Calculated properties

Crystal	Space group	Case	Functional	Remark	Result
GeSn6C	P3m1	biaxial ε∥ = +2.4%, (0001) plane	HSE06 hybrid DFT	-	DOS within ~0.2 eV of EF 0.198 states/eV per atom; strain energy 10.01 meV atom⁻¹; average in-plane stress (tensile positive) 2.308 GPa
NbPd4	I4/m	-1.5% biaxial strain in the (001) plane, other dimensions held	AM05	-	DOS within ~0.2 eV of EF 0.756 states/eV per atom; strain energy 10.30 meV atom⁻¹; average in-plane stress (tensile positive) -7.834 GPa
Ba2Ir2AgRhB4	C222	-	DFT (PBEsol)	-	DOS within ~0.2 eV of EF 0.393 states/eV per atom; Hill shear modulus 53.68 GPa; Hill-averaged Young's modulus 134.9 GPa; Poisson's ratio (Voigt–Reuss–Hill average) 0.256; vL (polycrystal) 4.322 km s⁻¹; transverse acoustic velocity vT in polycrystalline form 2.474 km s⁻¹
Au4Al	Cmmm	-	DFT (PBEsol)	-	DOS within ~0.2 eV of EF 0.294 states/eV per atom; polarization-averaged intraband plasma energy 7.412 eV; (ρλ)_avg over directions 10.39 10⁻¹⁶ Ω m²
PdPt3Se4	C2/m	-	SOGGA	-	DOS within ~0.2 eV of EF 0.491 states/eV per atom
CaMgYZn	P4mm	-	r2SCAN meta-GGA	doubtful	DOS within ~0.2 eV of EF 0.722 states/eV per atom
AgAuSn	I4mm	-	HSE06 hybrid DFT	-	DOS within ~0.2 eV of EF 0.252 states/eV per atom; mean Fermi velocity ⟨vF⟩ 11.81 10⁵ m/s
half-Heusler MgPtSb	F-43m	+1% biaxial strain in the (110) plane	LAK	-	DOS within ~0.2 eV of EF 0.398 states/eV per atom; mean Fermi velocity ⟨vF⟩ 8.266 10⁵ m/s; strain energy 1.896 meV atom⁻¹; average in-plane stress (tensile positive) 1.416 GPa